DFT results

[DFT-r2SCAN] Li2(UO2)3(P2O7)2 (space group P-1): splitting of the top two valence bands = 0.00 eV
[DFT-r2SCAN] Tl3B3S10 (space group P-1, no. 2): splitting of the top two valence bands = 0.10 eV
[r2SCAN+rVV10] WOBr4 (space group I4): splitting of the top two valence bands = 0.00 eV
[r2SCAN+rVV10] WMo3Se2S6 (space group P3m1, no. 156): splitting of the top two valence bands = 0.09 eV
[DFT-r2SCAN] Li2OsO5 (space group Cc, no. 9): splitting of the top two valence bands = 0.10 eV
[r2SCAN+rVV10] BiAuS2 (space group R-3m, no. 166): splitting of the top two valence bands = 0.87 eV
[DFT-r2SCAN] CaIn2S4 (space group Cmcm, no. 63): splitting of the top two valence bands = 0.00 eV
[DFT-r2SCAN] Rb3LuSi2O7 (space group P63/mmc, no. 194): splitting of the top two valence bands = 0.00 eV
[DFT-r2SCAN] K3Mg2HgF9 (space group P-3m1, no. 164): splitting of the top two valence bands = 0.00 eV
[r2SCAN+rVV10] C5H9N2NaO6 (space group P-1, no. 2): splitting of the top two valence bands = 0.25 eV
[DFT-r2SCAN] KGaGe (space group P-6m2, no. 187): splitting of the top two valence bands = 0.00 eV
[DFT-r2SCAN] cubic MgO2: splitting of the top two valence bands = 0.00 eV
[DFT-r2SCAN] Mg2Zn2As3 (space group C2/m): splitting of the top two valence bands = 0.25 eV
[DFT-r2SCAN] Li2PdF4 (space group P21/c): splitting of the top two valence bands = 0.00 eV
[r2SCAN+rVV10] C11H9NO4 (space group P-1, no. 2): splitting of the top two valence bands = 0.26 eV
[r2SCAN+rVV10] TlI (space group Cmcm, no. 63): splitting of the top two valence bands = 0.00 eV